Q: What does r2SCAN with spin–orbit coupling give for holes in CaCl2-type platinum(IV) oxide (remark: The undoped crystal's own electrons and holes change the coefficient by 10 μV/K or more up to 10¹⁸ per cm³ at 600 K and up to 10²⁰ at 900 K, and the second set's often at heavier doping and lower temperature too. Those values, of which some even have their sign reversed, hang on the gap, and on giving electrons and holes the same relaxation time. r2SCAN usually makes a gap too narrow. HSE06 gives these bands a gap of 2.04 eV)?
A: The maximum S²σ/τ at 300 K is 38 ×10¹⁰ W/(m K² s), the maximum S²σ/τ at 600 K is 65 ×10¹⁰ W/(m K² s) and the maximum S²σ/τ at 900 K is 73 ×10¹⁰ W/(m K² s).

Q: What does r2SCAN+rVV10 give for ordered MgTe0.8S0.2 in P3m1 (evaluated at temperature T = 300 K)?
A: The median phonon mean free path for heat conduction is 55 nm, the thermal-conductivity-weighted median phonon group velocity is 1.7 km s⁻¹ and the median phonon lifetime (heat-carrying modes) is 29 ps.

Task: estimate the r2SCAN with spin–orbit coupling result for iron sulfarsenide in P21/c (remark: The undoped crystal's own electrons and holes change the coefficient by 10 μV/K or more up to 10¹⁸ per cm³ at 600 K and up to 10²⁰ at 900 K, and the second set's often at heavier doping and lower temperature too. Those values, of which some even have their sign reversed, hang on the gap, and on giving electrons and holes the same relaxation time. r2SCAN usually makes a gap too narrow).
Answer: undoped Seebeck coefficient at 600 K in the density-of-states scattering model -493 μV/K and undoped Seebeck coefficient at 900 K in the density-of-states scattering model -347 μV/K

Task: estimate the HSE06 with spin–orbit coupling result for electrons in Pb2(HF2)(PF6)F2 in P-1.
Answer: thermopower S with 1e+18 carriers/cm³ at 900 K -810 μV/K, thermopower S with 1e+19 carriers/cm³ at 900 K -611 μV/K, thermopower S with 1e+20 carriers/cm³ at 900 K -412 μV/K and thermopower S with 1e+21 carriers/cm³ at 900 K -212 μV/K

Task: estimate the r2SCAN+rVV10 result for BaSb2S4 in P21/c.
Answer: F_vib including zero-point energy at 50 K 29 meV per atom, F_vib including zero-point energy at 100 K 24 meV per atom, F_vib including zero-point energy at 200 K 2 meV per atom, F_vib including zero-point energy at 298 K -31 meV per atom, F_vib including zero-point energy at 600 K -176 meV per atom and F_vib including zero-point energy at 1000 K -426 meV per atom

Task: estimate the r2SCAN+U result for olivine iron(III) phosphate.
Answer: specific heat cv at 298 K 0.646 J g⁻¹ K⁻¹

Task: estimate the r2SCAN+U result for AlVSbO6 in P42nm.
Answer: F_vib including zero-point energy at 50 K 82 meV per atom, F_vib including zero-point energy at 100 K 81 meV per atom, F_vib including zero-point energy at 200 K 76 meV per atom, F_vib including zero-point energy at 298 K 65 meV per atom, F_vib including zero-point energy at 600 K -1 meV per atom and F_vib including zero-point energy at 1000 K -142 meV per atom

Task: estimate the DFT-r2SCAN result for IrAsTe in P213 (remark: signs depend on the cell's orientation).
Answer: electrooptic constant r41 0.45 pm/V

Q: What does r2SCAN with spin–orbit coupling give for holes in octalithium silicate in P63cm (remark: The holes are so heavy that they may hop rather than move in bands, which the calculation assumes)?
A: The thermopower S with 1e+18 carriers/cm³ at 300 K is 795 μV/K, the thermopower S with 1e+19 carriers/cm³ at 300 K is 597 μV/K, the thermopower S with 1e+20 carriers/cm³ at 300 K is 399 μV/K and the thermopower S with 1e+21 carriers/cm³ at 300 K is 207 μV/K.

Task: estimate the DFT-r2SCAN result for KCuF3 in P4/mbm.
Answer: one-dimensional r.m.s. amplitude of vibration of potassium atoms at 0 K 0.061 Å, one-dimensional r.m.s. amplitude of vibration of copper atoms at 0 K 0.041 Å and one-dimensional r.m.s. amplitude of vibration of fluorine atoms at 0 K 0.069 Å

Q: What does DFT-r2SCAN give for Dion–Jacobson CsBiNb2O7 (evaluated at temperature T = 300 K)?
A: The ω at 50% κph accumulation (100 nm grains) is 54 1/cm and the ω at 90% κph accumulation (100 nm grains) is 487 1/cm.

Task: estimate the r2SCAN+rVV10 result for K4ZnAs2 in R-3m (evaluated at temperature T = 300 K).
Answer: phonon frequency below which 50% of the heat is carried 35 1/cm and phonon frequency below which 90% of the heat is carried 78 1/cm